Crystal; Case; Theory; Remark; Result
(001) slab in vacuum with 4 cation layers cleaved from bulk α-PbO2-type TiO2 (space group Pbcn); indices based on a 4.5 × 5.5 × 4.9 Å unit cell, bare surfaces; r2SCAN+rVV10; this method missed its lab check; "change from the bulk in the spacing between cation layers 1 and 2 (counted from the surface, mean of both faces) -3.7 %; change from the bulk in the spacing between cation layers 2 and 3 (counted from the surface, mean of both faces) 3.8 %"
unsupported (111) nanosheet comprising 5 cationic layers of m-ZrO2 (P21/c); 2 H2O adsorbed on each surface per 49 Å² cell; r2SCAN+rVV10; not checked against measurements; "change from the bulk in the spacing between cation layers 1 and 2 (counted from the surface, mean of both faces) 0.3 %; change from the bulk in the spacing between cation layers 2 and 3 (counted from the surface, mean of both faces) 0.2 %"
a free-standing (001) film of 6 cation layers cut from tetragonal (P42/nmc) Hf0.5Zr0.5O2; indexed on a 3.6 × 3.6 × 5.2 Å cell, Hf and Zr in alternate planes, with 2 × (O replaced by 2 F) on each face per 26 Å² cell; r2SCAN+rVV10; "not checked against measurements; the film left that phase as it relaxed, and what it became depends on the search"; "change from the bulk in the spacing between cation layers 1 and 2 (counted from the surface, mean of both faces) -1.2 %; change from the bulk in the spacing between cation layers 2 and 3 (counted from the surface, mean of both faces) -2.1 %; change from the bulk in the spacing between cation layers 3 and 4 (counted from the surface, mean of both faces) -1.9 %"
a free-standing (01-12) film of 8 cation layers cut from α (corundum, R-3c) Al2O3; indexed on a 4.8 × 4.8 × 13.0 Å cell, with 1 HF taken up on each face per 24 Å² cell; r2SCAN+rVV10; not checked against measurements; "change from the bulk in the spacing between cation layers 1 and 2 (counted from the surface, mean of both faces) 0.8 %; change from the bulk in the spacing between cation layers 2 and 3 (counted from the surface, mean of both faces) 0.7 %; change from the bulk in the spacing between cation layers 3 and 4 (counted from the surface, mean of both faces) -0.3 %; change from the bulk in the spacing between cation layers 4 and 5 (counted from the surface, mean of both faces) 0.0 %"
unsupported (010) nanosheet comprising 6 cationic layers of m-HfO2 (P21/c); 1-by-2 cell, both faces clean; r2SCAN+rVV10; this method missed its lab check; "change from the bulk in the spacing between cation layers 1 and 2 (counted from the surface, mean of both faces) -8.2 %; change from the bulk in the spacing between cation layers 2 and 3 (counted from the surface, mean of both faces) 2.0 %; change from the bulk in the spacing between cation layers 3 and 4 (counted from the surface, mean of both faces) -0.8 %"
free-standing (01-11) film of 6 cation layers cut from hexagonal (P-3m1) La2O3; indexed with a = 3.9 Å, b = 3.9 Å, c = 6.1 Å, (2×1) slab, each surface with 1 adsorbed NH3 per 55 Å²; r2SCAN+rVV10; not checked against measurements; "change from the bulk in the spacing between cation layers 1 and 2 (counted from the surface, mean of both faces) -0.9 %; change from the bulk in the spacing between cation layers 2 and 3 (counted from the surface, mean of both faces) 1.3 %; change from the bulk in the spacing between cation layers 3 and 4 (counted from the surface, mean of both faces) -0.4 %"
freestanding (11-20)-oriented film of wurtzite AlN (P63mc, 10 cation layers thick); 1 HF adsorbed on each surface per 27 Å² cell; r2SCAN+rVV10; not checked against measurements; "change from the bulk in the spacing between cation layers 1 and 2 (counted from the surface, mean of both faces) -6.0 %; change from the bulk in the spacing between cation layers 2 and 3 (counted from the surface, mean of both faces) 1.2 %; change from the bulk in the spacing between cation layers 3 and 4 (counted from the surface, mean of both faces) -0.3 %; change from the bulk in the spacing between cation layers 4 and 5 (counted from the surface, mean of both faces) 0.1 %; change from the bulk in the spacing between cation layers 5 and 6 (counted from the surface, mean of both faces) 0.0 %"
6-cation-layer rutile (P42/mnm) SnO2(101) slab in vacuum; 1 substitutional (NH)_O per 27 Å² of each surface; r2SCAN+rVV10; not checked against measurements; "change from the bulk in the spacing between cation layers 1 and 2 (counted from the surface, mean of both faces) -1.5 %; change from the bulk in the spacing between cation layers 2 and 3 (counted from the surface, mean of both faces) 0.4 %; change from the bulk in the spacing between cation layers 3 and 4 (counted from the surface, mean of both faces) -0.2 %"